Calculated properties

LAK on r2SCAN geometries gives an O atom (bonded to 1 Ga and 2 Zn; 3.15 Å from the defect) at an O vacancy holding one H (charge -1; as H on metal; the missing O was bonded to 2 In and 2 Zn; nearest metals Zn at 1.8 Å, Zn at 1.9 Å, In at 2.1 Å, In at 2.6 Å and Zn at 3.7 Å) in amorphous phase of In-Ga-Zn-O with 3:1:1 cation stoichiometry (remark: such values missed their lab check; a learned potential made the glass; it may ionize in a larger cell; metals trap two of the electrons, and in HSE06 such forms are almost never as stable as charge +1) a ¹⁷O NMR quadrupolar coupling parameter C_Q of 4.95 MHz.